Computed values

According to optB86b-vdW, Ba1 Ca1 O6 Ti2 [P4/mmm, No. 123] has an electron band mass of 0.58 m₀.